Computed values

Calculations on a surface Hf atom (bonded to 3 O and 4 F, and to O of the adsorbate; 2.1 Å below the adsorbate-free surface's top heavy atom) beside intact adsorbed MoO2Cl2 on surface-fluorinated (-111)-oriented monoclinic HfO<sub>2</sub> (fluorine areal density 18.3 nm⁻²) (adsorbed at a surface density of 0.76 × 10¹⁴ per cm²) with r2SCAN on r2SCAN+rVV10 geometries (remark: the surface is metastable, as it has a lower form; a bond of the surface opens) yield a Bader charge on Hf in the ground state of 2.73 e and a final-state Bader charge of Hf, including the core-hole charge of 2.92 e.